First-principles data

LDA (VWN) run on PbGe (space group P63mc, hexagonal), +1.5% biaxial strain in the (11-20) plane finished: density of states within about 0.2 eV of the Fermi level = 0.203 states/eV per atom, mean Fermi velocity = 4.855 10⁵ m/s